Simulation summary

amorphous Ga-Zn-O with Ga:Zn = 1:5, Zn atom (bonded to 3 O at 1.86 to 1.89 Å), melt-quench model no. 4, without defects by HSE06 on r²SCAN geometries (remark: such values missed their lab check; a learned potential made the glass) -> quadrupole coupling C_Q of ⁶⁷Zn 58.1 MHz